Formula	Space group	System	Method	Remark	Result
bare RuAl(110)	-	ordered monolayer of the phosphonic acid C7H9O3P (R-PO(OH)2 → RPO3H* + ½ H2, R = benzyl), 3.19 molecules per nm², 2 per cell	BEEF-vdW on rev-vdW-DF2 geometries	not checked against measurements; r2SCAN+rVV10's magnetism here may be an artefact	reaction energy per molecule (from the uncoated surface and the gas, negative if favourable) -1.84 eV; work function of the uncoated surface 4.91 eV
β-Si₃N₄(0001) (NH₂: 6.0 nm⁻², NH: 6.0 nm⁻²)	-	etch step (*N)2SiF2 + HCl(g) + H2O(g) → (*N)SiClF2 + *NH + H2O(g) (HCl breaking the Si-N back bond, with H2O as the proton's relay; once the site has reacted with 1 HF; the site also has a dative bond to *NH2), computational cell spanning 1.50 nm² in the surface plane	r2SCAN+rVV10	not checked against measurements; a lower adsorbed state, with the proton already passed, may exist	co-adsorption energy of both molecules before reaction (negative if bound) -1.09 eV
Si(111), with one H on each top Si atom	-	etch step (*Si)GeH2Cl + H2O(g) → *SiH + GeH2Cl(OH)(g) (H2O breaking the last Ge-Si back bond), 1.15 nm² cell	r2SCAN+rVV10	not checked against measurements	adsorption energy before reaction (negative if bound) -0.24 eV; reaction energy (from the separated reactants to the separated products) 0.26 eV; reaction energy (from the separated reactants to the adsorbed products, before desorption) 0.07 eV; desorption energy of the gaseous product 0.18 eV
non-crystalline In–Ga–Zn oxide with [In]:[Ga]:[Zn] = 1:3:2	-	O atom (bonded to 2 Ga and 2 Zn; 3.88 Å from the defect) at interstitial H (charge +1; as a hydroxyl; nearest metals Ga at 2.3 Å, Ga at 2.4 Å, Zn at 2.5 Å, Zn at 2.9 Å and Ga at 3.1 Å)	LAK on r2SCAN geometries	such values missed their lab check; a learned potential made the glass; includes a lasting rearrangement of the glass	quadrupole coupling C_Q of ¹⁷O 2.95 MHz
fluorinated (1̄11) facet of m-HfO₂ carrying 18.3 F per nm²	-	one impact of a neutral 25 eV Xe atom, 0° incidence, line of flight 1.14 Å from F located 1.0 Å above the top and 1.30 Å from Hf located 0.5 Å under the top, surface temperature 0 K, at the frame of greatest force on the projectile	r2SCAN molecular dynamics	one trajectory, not a mean	force on the projectile 21.6 eV/Å; distance from the projectile to the nearest Hf atom 2.18 Å; depth of the projectile (below the host's highest atom, negative above it) -1.04 Å
Zn and Zr co-doped wurtzite GaN (8.33% and 8.33% of cation sites, respectively)	-	(0001) film, equibiaxial strain +2%, one SQS realization, cell contents Ga₄₀Zn₄Zr₄N₄₈	r2SCAN+rVV10	not checked against measurements	electromechanical coupling kt² 5.8 %
GaN with SiO₂ films on its polar faces	-	added Si atom (bonded to 3 N at 1.85 to 1.93 Å; 0.6 Å into the GaN from the interface at the Ga face (0001) of GaN) at a Ga dangling bond (backed by three N) with Si in place of the Ga (charge 0; 0.6 Å into the GaN from the interface at the Ga face (0001) of GaN) in a stack	r2SCAN ΔSCF on HSE06 geometries	atoms' shifts narrowly missed their lab check; one small model of the interface; the frozen core made Si's shifts 12% too large in test molecules; includes this model's interface dipole	core-level Si 2p binding-energy shift (relative to the mean line inside the amorphous SiO2 without the defect) -2.76 eV
gaseous PbF2	-	name: lead difluoride	binary-encounter-Bethe (BEB) theory on G0W0 levels//ωB97X-D3(BJ)	not checked against measurements; too low, as an outer core shell is left out	electron energy at the peak of the ionization cross section 92 eV
α-quartz SiO2	P3221	interstitial B, net spin 1 μB at charge +2 and 0 μB at charge +1, in a metastable form at charge +2	r²SCAN	one charge is never the lowest (negative U); such energies were too low in their lab check	vertical emission energy if radiative (electron capture at charge +2) 3.81 eV; vertical photoionization energy (hole release from charge +2) 2.80 eV
non-crystalline In–Ga–Zn oxide with [In]:[Ga]:[Zn] = 4:2:3	-	O atom (bonded to 4 Zn; 3.64 Å from the defect) at an O vacancy holding one H (charge -1; as H on metal; the missing O was bonded to 1 In, 1 Ga and 2 Zn; nearest metals Ga at 1.7 Å, Zn at 1.9 Å, Zn at 1.9 Å, In at 2.6 Å and Ga at 3.2 Å)	r²SCAN	not checked against measurements; a learned potential made the glass; metals trap two of the electrons, and in HSE06 such forms are almost never as stable as charge +1; without the cell's charged background, about 0.2 eV higher per unit of positive charge; with the core hole its sign may differ	initial-state O 1s binding-energy shift (relative to its element's mean in the defect-free film) 0.12 eV; initial-state O 1s binding-energy shift (relative to the same atom without the defect) -0.03 eV
gas-phase ion-pair formation e⁻ + VCpF → VF⁺ + Cp⁻ + e⁻	-	-	ωB97M-V//ωB97X-D3(BJ)	not checked against measurements	thermochemical threshold energy at 0 K 10.09 eV
gallium monophosphide	-	ruthenium on the gallium site, charge -1, spin 1, about C3v symmetry, nucleus: Ga with 4 P at 2.37 to 2.38 Å, 3.73 Å from the atom with the most spin, mean of 3 alike	HSE	the ground state is unsure; the isotropic part lacks core polarization	isotropic ⁶⁹Ga hyperfine coupling a -14.0 MHz; axial ⁶⁹Ga hyperfine coupling b (A∥ = a + 2b) -0.82 MHz
the first transition state in the aqueous cleavage of the Si-N bond of SiF3-NHSi(NH2)3 (a cluster model of silicon nitride) by HF2⁻	-	3 further explicit waters, etchant at 1 mol/L, associative path; at this point: Si-F forms	ωB97M-V/SMD//B3LYP-D4	-	Si-N Wiberg bond order (bond to the leaving group) 0.84; intrinsic atomic orbital charge on the central Si 2.07 e; intrinsic atomic orbital charge on the leaving N -1.23 e; Si-F Wiberg bond order (forming bond) 0.06
ordered AlSb₀.₁₂₅As₀.₈₇₅	F4̄3m	chlorine on the antimony site, alloy with ordered site occupancies	DD-RSH-CAM	a charge may not be stable; unreliable, as a larger cell changes the relaxation energy greatly	relaxation energy (hole capture at charge +1) 0.34 eV; mean phonon energy (hole capture at charge +1) 28 meV
zirconium trialuminide	I4/mmm	self-supporting film (orientation (110), thickness 0.42 nm), D0₂₃, 3 layers, double-sided Al termination, 300 K, conduction along [11̄0]	PBEsol on rescaled r2SCAN geometries	not checked against measurements; partly reconstructed from the ideal cut; very sensitive to the Fermi level	ballistic conductance per width (Fermi level shifted by -0.2 eV) 4.06 G₀/nm; ballistic conductance per width (Fermi level shifted by -0.1 eV) 3.47 G₀/nm; ballistic conductance per width (Fermi level shifted by +0.1 eV) 2.63 G₀/nm; ballistic conductance per width (Fermi level shifted by +0.2 eV) 2.81 G₀/nm
BiSbTe₃	P2/m	interstitial tantalum, alloy with ordered site occupancies	DD-RSH-CAM	-	distance from the Ta atom to its nearest neighbour, Te (charge +5) 2.65 Å; distance from the Ta atom to its nearest neighbour, Te (charge +3) 2.73 Å; distance from the Ta atom to its nearest neighbour, Te (charge +2) 2.79 Å; distance from the Ta atom to its nearest neighbour, Sb (charge +1) 2.77 Å